| compound | symmetry | theory | average DOS within approximately ±0.4 eV of the Fermi level [states/eV per atom] |
|---|---|---|---|
| MgRu$_{2}$B$_{2}$ | P4/mbm, #127 | OFR2 | 0.398 |